Simulation summary

1. non-crystalline SiO2 with 4.1 surface OH per nm², reaction O-H* + HfCl4 → O-HfCl3* + HCl (first ligand exchange), A = 1.45 nm² per surface cell: r2SCAN+rVV10 (remark: one patch of a glass that a learned potential made; the reference surface relaxed to a lower form) change in activation energy on including ZPE, with the adsorbed state as the initial state -0.10 eV, zero-point vibrational energy (ZPVE) correction to the TS energy, relative to the separated reactants -0.09 eV, zero-point vibrational contribution to ΔE_ads in the pre-reaction state 0.02 eV, ΔE_ZPE of the overall reaction, from separated reactants to separated products -0.09 eV
2. Si(100) 2×1 with both atoms of every dimer bearing one H, etch step (*Ge)2(*SiH)SiH + HCl(g) → (*Ge)2SiHCl + *SiH2 (HCl breaking the Si-Si dimer bond; Ge in place of two of the site's Si neighbours), surface area of 1.18 nm² per cell: r2SCAN+rVV10 ZPE(TS) − ZPE(adsorbed state) -0.05 eV, ZPE correction to E_TS (referenced to separated reactants) -0.02 eV, change in zero-point energy on adsorption, before reaction 0.02 eV, zero-point vibrational energy correction to the reaction energy, separated reactants to product 0.07 eV
3. chlorinated (-111)-oriented slab of monoclinic HfO2 with 9.2 × 10¹⁴ chlorine atoms per cm², ligand transfer Cl* + CH3COOH → CH3COO* + HCl, which hands CH3COO to a top Hf atom (originally bonded to 4 O and 3 Cl), surface area of 1.31 nm² per cell: r2SCAN+rVV10 (remark: includes the strain of a crowded layer) ZPE(TS) − ZPE(adsorbed state) -0.11 eV, ZPE correction to E_TS (referenced to separated reactants) -0.06 eV, change in zero-point energy on adsorption, before reaction 0.05 eV
4. (01-12) surface of α-AlF3 at its pentacoordinate site, ligand transfer F* + SiHCl(CH3)2 → Cl* + SiHF(CH3)2, which hands Cl to a top Al atom (originally bonded to 5 F), surface area of 1.92 nm² per cell: r2SCAN+rVV10 ZPE(TS) − ZPE(adsorbed state) -0.01 eV, ZPE correction to E_TS (referenced to separated reactants) 0.03 eV, change in zero-point energy on adsorption, before reaction 0.03 eV
5. Cl-covered Si(001)-2×1, with one Ge atom just under the site, reaction H(g) + Cl* → HCl(g) (abstraction by a radical) at a surface Si atom, A = 2.36 nm² per surface cell: r2SCAN+rVV10 change in activation energy on including ZPE, with the adsorbed state as the initial state 0.00 eV, zero-point vibrational energy (ZPVE) correction to the TS energy, relative to the separated reactants 0.02 eV, zero-point vibrational contribution to ΔE_ads in the pre-reaction state 0.02 eV, ΔE_ZPE of the overall reaction, from separated reactants to separated products 0.14 eV
6. non-crystalline InGaZnO4 with 6.9 surface OH per nm², reaction O-SiH2(NEt2)* + H2O → O-SiH2(OH)* + HNEt2 (co-reactant's ligand exchange; following O-H* + SiH2(NEt2)2 → O-SiH2(NEt2)* + HNEt2; the grafted Si is bonded to one O of the surface), A = 1.16 nm² per surface cell: r2SCAN+rVV10 (remark: one patch of a glass that a learned potential made) change in activation energy on including ZPE, with the adsorbed state as the initial state 0.05 eV, zero-point vibrational energy (ZPVE) correction to the TS energy, relative to the separated reactants 0.17 eV, zero-point vibrational contribution to ΔE_ads in the pre-reaction state 0.11 eV, ΔE_ZPE of the overall reaction, from separated reactants to separated products 0.09 eV
7. amorphous form of AlOF, ligand transfer F* + Hacac → acac* + HF, which hands acac to a top Al atom (originally bonded to 4 F and 2 O), surface area of 1.39 nm² per cell: r2SCAN+rVV10 (remark: one site of one small amorphous model; the starting site has a lower form) ZPE(TS) − ZPE(adsorbed state) -0.13 eV, ZPE correction to E_TS (referenced to separated reactants) -0.10 eV, change in zero-point energy on adsorption, before reaction 0.03 eV
8. bare rhodium (111) facet, etch step NF3(g) → 2 F (each on 2 Rh) + F (on 3 Rh) + N (on 3 Rh) (NF3 breaking its N-F bond), surface area of 0.99 nm² per cell: r2SCAN+rVV10 (remark: r2SCAN+rVV10's magnetism here may be an artefact) ZPE(TS) − ZPE(adsorbed state) -0.03 eV, ZPE correction to E_TS (referenced to separated reactants) -0.03 eV, change in zero-point energy on adsorption, before reaction -0.01 eV, zero-point vibrational energy correction to the reaction energy, separated reactants to product -0.06 eV
9. H-covered Ge(111), reaction Si3H8(g) + H* → Si2H5* + SiH4(g) (exchange with a surface group; the molecule's Si atom gives one of its own H atoms to the leaving group, and takes the surface's) at a surface Ge atom, 1.25 nm² cell: r2SCAN+rVV10 change in activation energy on including ZPE, with the adsorbed state as the initial state -0.03 eV, zero-point vibrational energy (ZPVE) correction to the TS energy, relative to the separated reactants -0.01 eV, zero-point vibrational contribution to ΔE_ads in the pre-reaction state 0.02 eV, ΔE_ZPE of the overall reaction, from separated reactants to separated products 0.00 eV
10. a-Si3N4 surface model with 4.3 NH2 sites and 4.3 NH sites per nm², etch step (*N)2SiF2 + HF(g) → (*N)SiF3 + *NH (HF breaking the Si-N back bond, with a neighbouring group of the surface as the proton's relay; once the site has reacted with 1 HF; the site also has a dative bond to *NH), at the Si that starts bonded to F at 1.64, F at 1.68, N at 1.86, N at 1.96 and N at 1.97 Å, whose 1.86 Å bond breaks, 1.16 nm² cell: r2SCAN+rVV10 (remark: one patch of a glass that a learned potential made; one site of one small amorphous model; the surface is metastable, as it has a lower form) ΔE_ZPE, adsorbed reactant to TS 0.06 eV, zero-point vibrational energy (ZPVE) contribution to the transition state energy relative to isolated reactants 0.07 eV, vibrational zero-point correction to ΔE_ads of the unreacted molecule 0.02 eV
11. bare Mo(110), reaction Ti(NMe2)4 → Ti(NMe2)3* + NMe2* (dissociative adsorption), 1.12 nm² cell: r2SCAN+rVV10 change in activation energy on including ZPE, with the adsorbed state as the initial state -0.04 eV, zero-point vibrational energy (ZPVE) correction to the TS energy, relative to the separated reactants -0.04 eV, zero-point vibrational contribution to ΔE_ads in the pre-reaction state 0.00 eV, zero-point vibrational energy (ZPVE) correction to the reaction energy of the product relative to the separated reactants -0.02 eV
12. hydroxylated (-111) surface of monoclinic ZrO2, bearing 4.5 bridging OH groups per square nanometre, reaction OH* + aniline → NHPh* + H2O (surface group's replacement), A = 1.33 nm² per surface cell: r2SCAN+rVV10 change in activation energy on including ZPE, with the adsorbed state as the initial state -0.14 eV, zero-point vibrational energy (ZPVE) correction to the TS energy, relative to the separated reactants -0.07 eV, zero-point vibrational contribution to ΔE_ads in the pre-reaction state 0.08 eV